compound; symmetry; theory; result
IrLaO₆Rh; P-31c; r2SCAN; "energy above the convex hull 47 meV per atom; crystal binding energy relative to isolated atoms 5.41 eV/atom; theoretical density 7.24 g/cm³; spin-orbit-corrected formation energy per atom -1.695 eV/atom"
C₂₂H₂₄Cl₄Cu₂N₆S₂; P-1; r2SCAN+rVV10; "first-neighbor distance r(H–C) 1.08 Å; first-neighbor distance r(N–C) 1.15 Å; first-neighbor distance r(C–S) 1.80 Å; first-neighbor distance r(N–Cu) 2.01 Å; first-neighbor distance r(Cu–Cl) 2.27 Å"
ClH₂K₂Na; P4/mmm; r2SCAN; "ab-plane effective electron mass 0.56 m₀; electron effective mass along c 0.38 m₀"
C₆NbTa₂Ti₃; C2/m; r2SCAN; "shear modulus μ 219 GPa; E 526 GPa; Poisson ratio 0.20; theoretical density 8.70 g/cm³; bulk modulus B 294 GPa; universal elastic anisotropy (A_U) 0.04"
F₆NaPuRb; P-31c; r2SCAN; "first-neighbor distance r(Pu–F) 2.16 Å; first-neighbor distance r(Na–F) 2.31 Å; first-neighbor distance r(Rb–F) 2.83 Å"
K2PO4; P21/c; r2SCAN shifted to the HSE06 gap; "refractive index n for 589 nm light polarised at 5° to the c axis 1.53; refractive index at 589 nm for light polarized along b 1.55; refractive index n for 589 nm light polarised nearly normal to the b–c plane 1.60"
Cu₂Sc₃Y₂; C2/m; r2SCAN; "plasma frequency 1.91 eV; rms band velocity at the Fermi level 2.21 ×10⁵ m/s; ρ·λ 33.0 ×10⁻¹⁶ Ω m²; ω_p,min 1.23 eV; highest plasma frequency ω_p in any direction 2.62 eV; ρλ product along the best axis 20.0 ×10⁻¹⁶ Ω m²"
AuCoSe₂; P2₁/m; r2SCAN; "CIELAB lightness L* 73; a* -3; b* 8; CIELAB chroma 9"